{"formula": "gaseous TeCl(OtBu)", "case": "name: (tert-butoxo)chlorotellurium", "xc": "binary-encounter-Bethe (BEB) theory on G0W0 levels//ωB97X-D3(BJ)", "remark": "this method missed its lab check", "maximum total ionisation cross section by electron impact [Å²]": 21.9}